| formula | case | functional | quadrupole coupling eQVzz/h of ³⁵Cl [MHz] | net spin on the atom (in its Voronoi cell) [electrons] |
|---|---|---|---|---|
| α-Al₂O₃ | Cl(O)–Ga(Al) complex, charge +2, spin 1/2, about C1 symmetry, nucleus: Cl with 3 Al at 2.14 to 2.27 Å and 1 Ga at 2.33 Å, part of the defect, 2.76 Å from the atom with the most spin | r2SCAN on HSE06 geometries | 13.6 | 0.006 |